Calculated properties

Within DD-RSH-CAM, a tin substitutional on selenium in γ-indium monoselenide (space group No. 160) (3a site, CN = 3 (In), d$_{avg}$ = 2.65 Å) is found to have a transition level ε(0/+2) measured from the VBM of 0.32 eV and a transition level ε(0/+2) measured down from the CBM of 1.13 eV.
Within HISS, host Al-O bond close to the interface of an amorphous Al$_{2}$O$_{3}$ film on amorphous Si$_{3}$N$_{4}$ (1.1 Å into the amorphous Al2O3 from interface 1, total charge 0, reaction: Al-O + H2 → Al-H + H-O) (remark: one path at one site in one model; not checked against measurements) is found to have an energy change from the isolated neutral site and gaseous H$_{2}$ to the initial state of 0.52 eV, a TS energy referenced to the separated reactants, neutral site and gas-phase H$_{2}$ of 2.05 eV and an energy of the final state with respect to the neutral site plus free H$_{2}$ of 1.48 eV.
Within HSE06 ΔSCF on r2SCAN+rVV10 geometries, a C atom (bonded to H and 2 N; C-N 1.32 to 1.33 Å) of intact adsorbed 1,2,4-triazole on a-SiO$_{2}$ (4.1 F/nm²) (adsorbate coverage of 0.69 per nm²) (remark: its lab check passed, but had no case like this; one small patch, and a learned potential made the glass; the surface is metastable, as it has a lower form) is found to have an E$_{B}$(C 1s) (adsorbate-free surface E$_{vac}$ = 0, calibrated to one experimental line) of 293.82 eV.
the reaction Rh(MeCp)(chd)* + O* → Rh(MeCp)* + cyclo[CH(O)CH2CH2CHCHCH]* on Rh(111) precovered with 7.6 O per nm² (1.57 nm² cell, chd: 1,3-cyclohexadiene) was studied in RPBE//rev-vdW-DF2 (remark: includes a transfer of charge that depends on the cell, and is probably overstated; the layer has a lower arrangement that the search missed; the layer rearranges into a higher form than its reference, and a lower one may exist; the search may have missed a lower arrangement of the layer; the path may rise further; only an estimate, as no saddle converged), where its reaction barrier referenced to the separately adsorbed reactants equals 1.97 eV.
Within r²SCAN, a Ga atom (bonded to 4 O; to 6 O without the defect; 2.54 Å from the defect) at an O vacancy (charge 0; the missing O was bonded to 3 In and 1 Ga; nearest metals In at 1.5 Å, In at 2.4 Å, Ga at 2.5 Å, In at 2.6 Å and In at 2.8 Å) in amorphous indium gallium oxide with an atomic In:Ga ratio of 3:1 (remark: not checked against measurements; a learned potential made the glass; it may ionize in a larger cell; includes a lasting rearrangement of the glass; with the core hole its sign may differ) is found to have a Ga 1s XPS binding energy shift (initial-state approximation) referenced to the mean of all Ga sites in the defect-free film of 0.22 eV and a change in the atom's initial-state Ga 1s binding energy on introducing the defect of 0.19 eV.
Within PBE0-D3(BJ) on r2SCAN+rVV10 geometries, the reaction B-C + HBr → B-Br + H-C of one molecule with one B-C bond in amorphous SiBCN with 8% H (modelled as Si28B24N54C8H10) (at one 1.72 Å bond picked for a low transition state, with the attacked B bonded to 1 N and 2 C, and the leaving C to 4 B at angles of 87°, 109° and 119° to the bond) (remark: the glass is a bond-switching model; this glass's gap and easiest reactions may be those of defects; the molecule splits at another bond first) is found to have a computed band gap E$_{g}$ of the simulation cell (Γ point, product) of 3.70 eV.
CO$_{2}$(ads) on surface-fluorinated wurtzite-structure ZnO(10-10) with 11.9 F per 100 Å² (undissociated, 0.75 molecules/nm²) was studied in HSE06-D3//r2SCAN+rVV10 (remark: not checked against measurements; the surface is metastable, as it has a lower form), where its E$_{ads}$ (negative for stable adsorption) equals -0.27 eV.
The reaction Ge-Se + HCl → Ge-Cl + H-Se of one molecule with one Ge-Se bond in amorphous GeSe2 (at the bond with the lowest transition state found) was studied in PBE0-D3(BJ) on r2SCAN+rVV10 geometries (remark: barely checked against measurements; a learned potential made the glass; probably about 0.2 eV too low, to judge by coupled cluster on molecules), where its transition-state energy above the molecule's lowest state beside the bond equals 0.61 eV.